## Ga2PbTe in No. 122, (110) slab
r2SCAN+rVV10 results
surface energy γ: 0.5 J/m^2